Calculations on the Ca$_{\mathrm{Ge}}$ defect in diamond-cubic Ge (Fd$\bar{3}$m) (charge state -2, Ca relaxed off-center, resembling an interstitial–vacancy pair) with PBEsol (remark: its small supercell probably lowers the symmetry; from a small supercell, whose images affect the defect strongly; the host's gap nearly or wholly closes in this functional; rough, as an atom is too loosely held to be harmonic; sensitive to a small gap between the defect's levels) yield a Ca–Ge bond-stretching force constant k (3 closest Ge among the neighbours of Ca and of its original site) of 3.7 eV/Å², a longitudinal spring constant between calcium and its 4th nearest germanium atom among the neighbors of its relaxed and initial positions of 3.4 eV/Å² and a stretching constant k(Ca–Ge) for the 5th–7th nearest Ge among atoms neighboring Ca or its starting site of 1.1 eV/Å².